{"compound": "cubic molybdenum", "space_group": "Im-3m, No. 229", "system": "interstitial P diffusion, highest-energy TS for 3D migration, P neighbors: 6 Mo", "method": "r2SCAN meta-GGA", "partial charge on phosphorus from Bader analysis [e]": -0.89, "P Bader volume [Å^3]": 13.3}
{"compound": "zinc-blende gallium monophosphide", "space_group": "F-43m, No. 216", "system": "P on the Ga site, charge 0, atom: P with 3 P at 2.22 Å, part of the defect", "method": "r2SCAN meta-GGA", "ground-state partial charge on phosphorus from Bader analysis [e]": -0.03, "defect-induced change in the Bader charge on phosphorus [e]": 0.77}
{"compound": "4H-carborundum", "system": "pair made of B on the C site and P on the Si site, 4H polytype, charge 0, on the C site with 4 Si at 1.89 Å and the Si site with 4 C at 1.88 to 1.89 Å, atom: P with 3 C at 1.84 Å and 1 B at 1.85 Å, part of the defect", "method": "r2SCAN meta-GGA", "ground-state partial charge on phosphorus from Bader analysis [e]": 1.37}
{"compound": "zinc-blende InP", "space_group": "F-43m", "system": "Sb on In's site, charge +2", "method": "r2SCAN meta-GGA", "mean Bader charge per atom for 4 P atoms lying 2.5 Å from the defect center [e]": -0.72, "mean Bader charge per atom for 11 In atoms lying 4.2 Å from the defect center [e]": 0.82}
{"compound": "cubic gallium(III) antimonide", "space_group": "F-43m, No. 216", "system": "P substituting for Sb at the (111) coherent twin boundary, twinned by rotation, not reflection, net charge 0", "method": "r2SCAN meta-GGA", "net atomic charge of P from Bader analysis, site nearest the fault plane [e]": -0.86, "d_min(P–X) at the site nearest the fault plane, X = any neighboring atom [Å]": 2.438, "Q_Bader(P), far from the fault [e]": -0.86, "nearest-neighbor distance of P far from the fault [Å]": 2.437, "V_rel (far from the fault) [Å^3]": -19.7}
{"compound": "2H-MoS2", "space_group": "P63/mmc", "system": "P on S's site next to interstitial H, 2H polytype, at the measured lattice, charge 0, atom: P with 1 H at 1.40 Å, 3 Mo at 2.37 Å and 1 S at 2.96 Å, part of the defect", "method": "r2SCAN meta-GGA", "ground-state partial charge on phosphorus from Bader analysis [e]": 0.15}
{"compound": "bixbyite diindium trioxide", "system": "P on the O site, charge +1, atom: P with 1 O at 1.70 Å and 3 In at 2.34 to 2.53 Å, part of the defect", "method": "r2SCAN meta-GGA", "ground-state partial charge on phosphorus from Bader analysis [e]": 0.03}
{"compound": "clean Si(100)-p(2×2) surface with asymmetric dimers", "system": "P atom (bonded to 2 Si of the surface) of reacted PCl3 (split into P (on Si) and 3 × Cl (on Si)), adsorbed at an areal density of 0.85/nm²", "method": "r2SCAN on r2SCAN+rVV10 geometries", "remark": "other products may be lower", "Bader effective charge of phosphorus in the ground state [e]": -1.25, "Bader charge of P with the core hole (hole charge included) [e]": -1.18, "core-hole-induced increase in the adsorbate's Bader electron count (overestimates CT)": 0.82}
{"compound": "wurtzite GaN", "space_group": "P63mc", "system": "P on N's site next to interstitial H, charge +1, atom: P with 4 Ga at 2.18 to 2.25 Å, part of the defect", "method": "r2SCAN meta-GGA", "ground-state partial charge on phosphorus from Bader analysis [e]": -1.02}
{"compound": "bare Rh(111) surface", "system": "P atom (bonded to 3 H, and to Rh of the surface) of intact adsorbed PH3, adsorbed at an areal density of 1.01/nm²", "method": "r2SCAN on r2SCAN+rVV10 geometries", "remark": "at best metastable, as a reacted form is lower", "Bader effective charge of phosphorus in the ground state [e]": 1.69, "Bader charge of P with the core hole (hole charge included) [e]": 0.34, "core-hole-induced increase in the adsorbate's Bader electron count (overestimates CT)": 0.79}
{"compound": "2H-tungsten(IV) selenide", "space_group": "P6_3/mmc, No. 194", "system": "pair made of N on the Se site and P on the Se site, 2H polytype, at the measured lattice, charge 0, atom: P with 3 W at 2.40 to 2.43 Å, part of the defect", "method": "r2SCAN meta-GGA", "ground-state partial charge on phosphorus from Bader analysis [e]": -0.57}
{"compound": "bare NiSi (010) substrate (Pnma axes, b < a, c)", "system": "P atom (bonded to 3 H, and to Ni of the surface) of intact adsorbed PH3, adsorbed at an areal density of 0.89/nm²", "method": "r2SCAN on r2SCAN+rVV10 geometries", "remark": "the thin slab distorts; the surface is metastable, as it has a lower form; at best metastable, as a reacted form is lower", "Bader effective charge of phosphorus in the ground state [e]": 1.53, "Bader charge of P with the core hole (hole charge included) [e]": 0.27, "core-hole-induced increase in the adsorbate's Bader electron count (overestimates CT)": 0.67}
{"compound": "hexagonal zinc monoxide", "space_group": "P6_3mc, No. 186", "system": "phosphorus replacing oxygen at the prismatic stacking fault on the (11-20) plane, 1/2[1-101] translation, in the -1 charge state", "method": "r2SCAN meta-GGA", "net atomic charge of P from Bader analysis, site nearest the fault plane [e]": -1.04, "d_min(P–X) at the site nearest the fault plane, X = any neighboring atom [Å]": 2.229, "Q_Bader(P), far from the fault [e]": -1.00, "nearest-neighbor distance of P far from the fault [Å]": 2.212}
{"compound": "cubic elemental ruthenium", "space_group": "Fm-3m, No. 225", "system": "P_Ru at the (111) intrinsic stacking fault", "method": "r2SCAN (VASP)", "net atomic charge of P from Bader analysis, site nearest the fault plane [e]": -0.3, "distance from P on the site closest to the fault plane to its nearest Ru neighbor [Å]": 2.639, "P off-site displacement (site nearest the fault plane) [Å]": 0.03, "Q_Bader(P), far from the fault [e]": -0.4, "smallest phosphorus–ruthenium separation well away from the fault [Å]": 2.697, "distance of the P atom from its ideal site in the bulk-like region far from the fault [Å]": 0.00}
{"compound": "GaAs", "space_group": "F-43m", "system": "P on As's site at the antiphase boundary on (110), after sliding sideways from the ideal structure, charge 0", "method": "r2SCAN (VASP)", "net atomic charge of P from Bader analysis, site nearest the fault plane [e]": -0.6, "distance from P on the site closest to the fault plane to its nearest As neighbor [Å]": 2.354, "P off-site displacement (site nearest the fault plane) [Å]": 0.03, "Q_Bader(P), far from the fault [e]": -0.8, "smallest phosphorus–gallium separation well away from the fault [Å]": 2.396, "distance of the P atom from its ideal site in the bulk-like region far from the fault [Å]": 0.00}
{"compound": "wurtzite aluminium nitride", "space_group": "P6_3mc, No. 186", "system": "P on the Al site, charge 0, atom: P with 3 N at 1.78 Å, part of the defect", "method": "r2SCAN meta-GGA", "ground-state partial charge on phosphorus from Bader analysis [e]": 1.87}
{"compound": "cubic germanium", "space_group": "Fd-3m, No. 227", "system": "P substituting for Ge at the (111) coherent twin boundary, defect charge of +1", "method": "r2SCAN (VASP)", "net atomic charge of P from Bader analysis, site nearest the fault plane [e]": -0.6, "distance from P on the site closest to the fault plane to its nearest Ge neighbor [Å]": 2.430, "P off-site displacement (site nearest the fault plane) [Å]": 0.01, "Q_Bader(P), far from the fault [e]": -0.6, "smallest phosphorus–germanium separation well away from the fault [Å]": 2.431, "distance of the P atom from its ideal site in the bulk-like region far from the fault [Å]": 0.00}
{"compound": "NiAl", "space_group": "Pm-3m", "system": "P trapped at a vacancy of Ni, P next to 8 Al and 6 Ni", "method": "r2SCAN meta-GGA", "partial charge on phosphorus from Bader analysis [e]": -2.00, "P Bader volume [Å^3]": 20.8}
{"compound": "gaseous triethoxyphosphine (P(OEt)3)", "system": "P atom (bonded to 3 O), single molecule in vacuum", "method": "r2SCAN on r2SCAN+rVV10 geometries", "Bader effective charge of phosphorus in the ground state [e]": 2.26, "Bader charge of P with the core hole (hole charge included) [e]": 2.24}
{"compound": "amorphous Al2O3 with a surface OH density of 7.2 nm⁻²", "system": "P atom (in Cl2P; bonded to 2 Cl, and to O of the surface) of reacted PCl3 (split into Cl2P (on O) and HCl (with H from the slab, with no bond to the surface)), adsorbed at an areal density of 0.90/nm²", "method": "r2SCAN on r2SCAN+rVV10 geometries", "remark": "one small patch, and a learned potential made the glass; the surface is metastable, as it has a lower form; other products may be lower", "Bader effective charge of phosphorus in the ground state [e]": 1.80, "Bader charge of P with the core hole (hole charge included) [e]": 1.58, "core-hole-induced increase in the adsorbate's Bader electron count (overestimates CT)": 0.40}
{"compound": "an extra P atom in amorphous TaN", "system": "relaxed from the largest voids, mean over sites", "method": "r2SCAN meta-GGA", "remark": "a learned potential made the glass", "net Bader charge on P in the relaxed resting position [e]": -1.02, "volume of the Bader basin of P at its resting site [Å^3]": 18.6, "magnetic moment of P at rest [μB]": 0.0, "shortest P–X distance (X = any atom), relaxed geometry [Å]": 2.30}
{"compound": "α-quartz SiO2", "space_group": "P3221", "system": "P on Si's site next to Sn on Si's site, charge +1, atom: P with 4 O at 1.52 to 1.54 Å, part of the defect", "method": "r2SCAN meta-GGA", "ground-state partial charge on phosphorus from Bader analysis [e]": 3.81}
{"compound": "beta-trisilicon tetranitride", "system": "pair made of P on the Si site and P on the Si site, charge -2, atom: P with 4 N at 1.53 to 1.71 Å, part of the defect", "method": "r2SCAN meta-GGA", "ground-state partial charge on phosphorus from Bader analysis [e]": 3.43}
{"compound": "gaseous triethylphosphine (PEt3)", "system": "P atom (bonded to 3 C), single molecule in vacuum", "method": "r2SCAN on r2SCAN+rVV10 geometries", "Bader effective charge of phosphorus in the ground state [e]": 1.43, "Bader charge of P with the core hole (hole charge included) [e]": 0.38}
{"compound": "cubic copper", "space_group": "Fm-3m, No. 225", "system": "substitutional P dopant, supercell with 108 lattice sites", "method": "r2SCAN meta-GGA", "partial charge on phosphorus from Bader analysis [e]": -0.57, "minimum P-Cu distance [Å]": 2.53, "distance of the phosphorus atom from its nominal lattice position [Å]": 0.00, "nearest-neighbour coordination of phosphorus": 12, "relaxation volume [Å^3]": 1.1, "isotropic elastic dipole P_iso [eV]": 1.2}
{"compound": "W", "space_group": "Im-3m", "system": "P on W's site at the top of the slip by 1/2[1-11] on (110)", "method": "r2SCAN meta-GGA", "net atomic charge of P from Bader analysis, site nearest the fault plane [e]": -0.98, "d_min(P–X) at the site nearest the fault plane, X = any neighboring atom [Å]": 2.61, "Q_Bader(P), far from the fault [e]": -0.93, "nearest-neighbor distance of P far from the fault [Å]": 2.714, "V_rel (far from the fault) [Å^3]": -4.0}
{"compound": "orthorhombic titanium disilicide", "space_group": "Fddd, No. 70", "system": "P interstitial, most stable site, P takes a site of Si and pushes that atom out, P next to 4 Si and 4 Ti, host Si displaced off the lattice sites", "method": "r2SCAN meta-GGA", "partial charge on phosphorus from Bader analysis [e]": -1.40, "P Bader volume [Å^3]": 17.8}
{"compound": "bare Co(0001) surface", "system": "P atom (in PH2; bonded to 2 H, and to 3 Co of the surface) of reacted PH3 (split into PH2 (on Co) and H (on Co)), adsorbed at an areal density of 1.19/nm²", "method": "r2SCAN on r2SCAN+rVV10 geometries", "remark": "other products may be lower", "Bader effective charge of phosphorus in the ground state [e]": 0.43, "Bader charge of P with the core hole (hole charge included) [e]": -0.30, "core-hole-induced increase in the adsorbate's Bader electron count (overestimates CT)": 1.04}
{"compound": "bare, distorted (100) surface of cubic TaN", "system": "P atom (bonded to 3 H, and to Ta of the surface) of intact adsorbed PH3, adsorbed at an areal density of 0.65/nm²", "method": "r2SCAN on r2SCAN+rVV10 geometries", "remark": "the thin slab distorts; the surface is metastable, as it has a lower form", "Bader effective charge of phosphorus in the ground state [e]": 1.43, "Bader charge of P with the core hole (hole charge included) [e]": 0.18, "core-hole-induced increase in the adsorbate's Bader electron count (overestimates CT)": 0.84}